Computed values

| Compound | Space group | System | Method | Tuned short-range exact-exchange admixture [%] | Spatial spread of the Wannier orbital on which the hybrid functional is tuned [Å²] |
|---|---|---|---|---|---|
| SrAg₂GeS₄ | #23 | - | an optimally tuned hybrid (PBE-based) | 28.0 | 2.14 |
| PbTiO₄ | #109 | permittivity: HSE06 | an optimally tuned hybrid (PBE-based, from HSE06's permittivity) | 18.5 | 1.05 |
| BaBe₂Si₂O₇ | #31 | - | an optimally tuned hybrid (PBE-based) | 35.8 | 1.01 |
| Ba₂YGaTe₅ | #36 | - | an optimally tuned hybrid (PBE-based) | 41.4 | 3.54 |
| Mg2HgCdSe4 | I-42m | - | an optimally tuned hybrid (PBE-based) | 35.8 | 2.83 |
| AgCuHgGeS₄ | #82 | - | an optimally tuned hybrid (PBE-based) | 25.0 | 2.09 |
| Sr2ScSbO6 | P21/c | - | an optimally tuned hybrid (PBE-based) | 26.3 | 1.11 |
| KNa3WO5 | C2/m | - | an optimally tuned hybrid (PBE-based) | 27.3 | 2.64 |
| AlSb | #216 | - | an optimally tuned hybrid (PBE-based) | 26.6 | 3.82 |
| SnGe₂O₆ | #15 | - | an optimally tuned hybrid (PBE-based) | 29.1 | 0.89 |
| Ga3BN4 | Cm | - | an optimally tuned hybrid (PBE-based) | 21.6 | 1.89 |
| Ag2BeSiTe4 | I-4 | - | an optimally tuned hybrid (PBE-based) | 31.9 | 3.24 |
| chalcopyrite CuAlSe₂ | - | - | an optimally tuned hybrid (PBE-based) | 27.4 | 3.53 |
| Hf₂ON₂ | #1 | - | an optimally tuned hybrid (PBE-based) | 18.0 | 1.83 |
| Zn₂InSbO₆ | #146 | - | an optimally tuned hybrid (PBE-based) | 24.4 | 1.02 |
| Bi8In3Nb4SbO28 | P2/m | - | an optimally tuned hybrid (PBE-based) | 20.1 | 8.23 |